## (100)-oriented tetragonal CoSi3Th surface (space group #107), film 8.3 angstroms in thickness
GGA-PBEsol results
density of states within about 0.2 eV of the Fermi level: 0.382 states/eV per atom

## O2Si, thin (001)-oriented layer, about 7 Å thick, with selenium in place of the outermost oxygen
r²SCAN+rVV10 results
ionization potential: 6.75 eV

## HfZrBr4Cl4 (space group P2)
PBE+D3(BJ) results
theoretical band gap: 2.91 eV

## orthorhombic Mo3Se2Te6W (space group #25), neutral Se-site vacancy, 24-atom supercell, referenced to the pure elements
PET-MAD-S 1.6 (machine-learned potential) results
remark: doubtful: it includes the strain energy of another functional's geometry
formation energy: 3.00 eV

## W4Mo (space group Fmmm), (010) surface, 9.0 Å film
EAM (force field) results
surface energy: 2.49 J/m²

## orthorhombic AlB2N3 (space group #44), C atom occupying a N lattice site (4-fold site), site fraction 1/15
SevenNet-0 (machine-learned potential) results
substitution energy: 3.54 eV

## orthorhombic Sb2Se3 (space group #62), As atom occupying a Se lattice site (3-fold site), site fraction 1/24
vdW-DF-cx results
theoretical widest gap near the Fermi level: 0.590 eV
theoretical gap between filled and empty levels: 0.000 eV
experimental value: undoped Sb2Se3 (Pnma): band gap 1.15 eV

## monoclinic Bi4SSeTe4 (space group #12), two-dimensional (2D) nanosheet, 1 monolayer
DFT-LDA results
theoretical smallest direct gap: 1.246 eV

## Ta4Nb4SiCN4 (space group C222)
GGA-PBEsol results
mean distance from Si to its 6 nearest neighbours: 2.397 Å

## (11-20)-oriented rhombohedral PbSnTe2 surface (space group #166), film 4.5 angstroms in thickness
GGA-PBEsol results
mean distance to the nearest neighbour: 2.959 Å
distance between the film's outermost nuclei: 2.315 Å
shortest distance between two atoms: 2.935 Å

## monoclinic GeO8SiSn2 (space group #5)
r²SCAN results
mean electron effective mass: 0.47 electron masses

## orthorhombic AlGaN5Sc3 (space group #44)
GGA-PBE results
density: 4.737 g/cm³
mean distance to the nearest neighbour: 2.146 Å
lattice constant a: 3.091 Å
lattice constant b: 4.459 Å
lattice constant c: 15.34 Å
mean distance from Al to its 6 nearest neighbours: 2.136 Å